compound, case, method, remark, result
shorted metal-ferroelectric-metal structure of Pca2_1 Hf₀.₅Zr₀.₅O₂(001) with Mo(110) as top and bottom electrodes, "8 cation monolayers, chemically ordered alloy, epitaxially strained bcc Mo, ideal abrupt monodomain, nonpolar reference cubic fluorite, W substituted for the electrode metal in the plane next to the film at the top interface, P pointing toward the bottom, away from the top interface", r2SCAN+rVV10, the same calculation in HSE06 missed its lab check, electron barrier (interface that the polarization points away from) 1.52 eV; electron barrier (interface that the polarization points toward) 1.59 eV; hole barrier (interface that the polarization points away from) 3.09 eV; hole barrier (interface that the polarization points toward) 3.01 eV
clean Pt(111), "surface Pt atom (bonded to H and 9 Pt, and to B of the adsorbate; 0.1 Å above the adsorbate-free surface's top heavy atom; one of 2 alike) beside reacted B2H6 (split into B2H3 (on Pt) and 3 × H (on Pt)), at a coverage of 0.94/nm²", r2SCAN on r2SCAN+rVV10 geometries, other products may be lower, "Bader charge of Pt (ground state) -0.20 e; Bader charge of Pt (with the core hole, counting its charge) -0.11 e"